Simulation summary

Q: What does r²SCAN on HSE06 geometries give for Bᵢ in monoclinic HfO₂ [P2₁/c, monoclinic] (charge -2, spin 1/2, about C1 symmetry, nucleus: O with 1 B at 1.48 Å and 3 Hf at 2.08 to 2.24 Å, 1.48 Å from the atom with the most spin) (remark: this charge is never the stable one)?
A: The ¹⁷O NQCC is -1.94 MHz and the net unpaired spin inside the atomic Voronoi polyhedron is 0.086 electrons.

Task: estimate the r²SCAN on HSE06 geometries result for the V_{O}–Hf_{Si} center in alpha-quartz SiO₂ (charge -1, spin 1/2, about C1 symmetry, nucleus: O with 2 Si at 1.59 to 1.68 Å, 3.87 Å from the atom with the most spin) (remark: a lower, rearranged state exists).
Answer: ¹⁷O NQCC -4.61 MHz and net unpaired spin inside the atomic Voronoi polyhedron 0.025 electrons

Task: estimate the r²SCAN on HSE06 geometries result for C_{Al} in sapphire (Al₂O₃) (charge 0, spin 1/2, about C3 symmetry, nucleus: O with 1 C at 1.40 Å and 3 Al at 1.95 to 2.19 Å, 1.4 Å from the atom with the most spin, mean of 3 alike).
Answer: ¹⁷O NQCC -9.24 MHz and net unpaired spin inside the atomic Voronoi polyhedron 0.056 electrons

Task: estimate the r²SCAN on HSE06 geometries result for a vacancy of Ga in InGaZnO4 [P2/m] (Ga and Zn ordered in rows, charge -2, spin 1/2, about Cs symmetry, nucleus: O with 2 Ga at 1.91 Å and 1 Zn at 1.99 Å, 2.59 Å from the atom with the most spin, mean of 2 alike) (remark: this charge is never the stable one; a lower, rearranged state exists; the state is in doubt).
Answer: ¹⁷O NQCC 4.60 MHz and net unpaired spin inside the atomic Voronoi polyhedron 0.045 electrons

Q: What does HSE06 hybrid DFT give for Fe_{Ti} in rutile (TiO₂) (charge +1, spin 3/2, about C2v symmetry, nucleus: O with 3 Ti at 1.92 to 2.03 Å, 3.54 Å from the atom with the most spin, mean of 2 alike) (remark: this charge is never the stable one; the ground state is unsure; the sign means little, as η is near 1)?
A: The ¹⁷O NQCC is -1.62 MHz and the asymmetry parameter of the electric-field-gradient (EFG) tensor is 0.96.

Q: What does DD-PBE0 on HSE06 geometries give for C_{O} in B4 ZnO (charge 0, spin 1, about C1 symmetry, nucleus: O with 4 Zn at 1.98 to 2.01 Å, 3.15 Å from the atom with the most spin) (remark: the sign means little, as η is near 1)?
A: The ¹⁷O NQCC is -0.27 MHz.

Task: estimate the r²SCAN on HSE06 geometries result for Sc_{In} in bixbyite In₂O₃ (charge +1, spin 1/2, on the In site with 6 O at a mean 2.19 Å, about C1 symmetry, nucleus: O with 1 Sc at 2.19 Å and 3 In at 2.21 to 2.52 Å, with the most spin).
Answer: ¹⁷O NQCC -9.37 MHz and net unpaired spin inside the atomic Voronoi polyhedron 0.576 electrons